First-principles data

At the PBEsol on HSE06 bands + SOC level, tetragonal GaBP2 (P-4m2) ((001) plane strained biaxially by -1%) (remark: doubtful) shows an average in-plane electron mobility at 300 K (strain plane) of 920.2 cm² V⁻¹ s⁻¹ and a μ_h (300 K, perpendicular to the strained plane) of 746.4 cm² V⁻¹ s⁻¹.